compound	symmetry	case	method	remark	result	expt.
Tm2MnGe3	C2/m	-	DFT (PBE)	-	cell parameter a 17.32 Å; lattice parameter b 4.175 Å; unit-cell edge length c 6.928 Å; interaxial angle β in the conventional cell 106.5 degrees	-
CuGaSe₂	P3m1, trigonal	-	DFT (PBE)	-	electronic DOS in a window of about ±0.2 eV centered on the Fermi energy 0.193 states/eV per atom; average Fermi velocity 2.569 10⁵ m/s	-
Li₄AuInGe₂	R3̄m, rhombohedral	in the Li₄AuInSn₂ lattice	DFT (PBE)	-	nearest-neighbor distance averaged over all atoms 2.788 Å; average of the 14 shortest interatomic distances from the Ge site 3.072 Å	-
Mn₂AlO₄	Imma, orthorhombic	-	PET-OMat-S (machine-learned potential)	-	V/N 10.9 Å³/atom	-
Zr₂HfO₆	P3̄m1, trigonal	-	DFT (PBE)	-	V/N 11.1 Å³/atom	-
Sn₂NCl	P4̄m2, tetragonal	-	DFT (PBEsol)	-	lowest zone-centre optic mode frequency (negative when imaginary) -47.20 cm^-1	-
tetragonal WO₃	P4/ncc, tetragonal	biaxially strained by +1.2% in the (001) plane	DFT (PBEsol)	-	strain energy per atom 1.367 meV atom⁻¹; average in-plane stress (tensile positive) 1.306 GPa	-
wurtzite MgSe	P63mc	-	DFT (PBEsol)	-	calculated VBM–CBM gap 2.42 eV	MgSe (zinc blende, F-43m): band gap = 4.05 eV (300 K)
CdSnSe₂	P6̄m2, hexagonal	-	rVV10	-	electronic DOS in a window of about ±0.2 eV centered on the Fermi energy 0.354 states/eV per atom	-
ZnO	P6₄22, hexagonal	-	PBE+D3(BJ)	-	calculated VBM–CBM gap 0.35 eV	ZnO (phase not stated): band gap = 3.35 eV (bulk, listed as optical band gap)
NaS₂	P3̄m1, trigonal	-	PBE+D3(BJ)	-	D_calc 2.586 g/cm^3; nearest-neighbor distance averaged over all atoms 2.637 Å; cell parameter a 3.353 Å; unit-cell edge length c 5.747 Å; smallest separation between any sodium atom and another atom 2.816 Å	NaS2 (I-42d): density = 2.08 g/cm³
Pt₃Ag	Pm3̄m, cubic	-	EAM (force field)	-	arithmetic mean of the Voigt and Reuss shear moduli 64.89 GPa; polycrystalline Young's modulus (Hill) 179.6 GPa; single-crystal elastic constant C11 316.7 GPa; single-crystal elastic constant C12 228.3 GPa; single-crystal elastic constant C44 83.93 GPa; VRH Poisson's ratio 0.384	-
MgAl2N2	R-3m	on the lattice of MgIn2N2	DFT (PBE)	-	nearest-neighbor distance averaged over all atoms 2.189 Å; average of the 3 shortest interatomic distances from the Al site 2.116 Å	-
VPtS₂Se₂	P2/m, monoclinic	-	PBE+D3(BJ)	-	net magnetic moment μ 0.19 Bohr magnetons per atom	-
NbTeSe	-	sheet	DFT (PBEsol)	-	formation energy -0.62 eV atom⁻¹	-
BaPbTi₂O₆	Pm, monoclinic	biaxially strained by -1.5% in the (001) plane	DFT (PBE)	-	conduction-band effective mass 0.73 m₀	-
rock-salt SnSb	Fm-3m	+1% uniaxial strain along [111]	optB86b-vdW	doubtful: the k-mesh, or the interpolation on it, may be too coarse	electronic DOS in a window of about ±0.2 eV centered on the Fermi energy 0.479 states/eV per atom; average Fermi velocity 13.02 10⁵ m/s	-
ordered W₀.₅Mo₀.₅N	P6̄m2, hexagonal	biaxially strained by +1.2% in the (0001) plane	DFT (PBEsol)	-	ε⊥ (normal to the (0001) plane) -0.673 %	-
PrAuCd	P6₃/mmc, hexagonal	-	PET-OMat-S (machine-learned potential)	-	single-crystal elastic constant C44 18.65 GPa; VRH Poisson's ratio 0.353; speed of sound (longitudinal, polycrystalline) 2.940 km/s; speed of sound (shear waves, polycrystal) 1.401 km/s; elastic Debye temperature θD 161.3 K	-
MnCoPtNi	Pmmm	-	DFT (PBEsol)	-	V/N 11.9 Å³/atom	-
BaPbF₄	R3̄m, rhombohedral	-	DFT-LDA	-	V/N 17.5 Å³/atom	-
Pb₂CGe	P4̄m2, tetragonal	-	rev-vdW-DF2	without LO-TO splitting	highest-frequency Γ mode without LO–TO splitting 410 cm^-1	-
AlTa₂IrCo₈	Cm, monoclinic	-	PET-OMat-S (machine-learned potential)	-	lowest zone-centre optic mode frequency (negative when imaginary) 87.96 cm^-1	-
InScN2	P3m1	at 3 GPa	DFT-LDA	-	V/N 14.2 Å³/atom	-